{"formula": "TS2 (MoO2(OH)-OMoO2OH + HF, Mo–O cleavage, MoO3 cluster model, aq.)", "case": "3 further explicit waters, etchant at 1 mol/L, a path on which the metal first binds the new group; at this point: Mo-O breaks", "xc": "B3LYP-D4/C-PCM", "Mo-O distance (bond to the leaving group) [Å]": 3.026, "magnitude of the imaginary frequency [cm-1]": 38}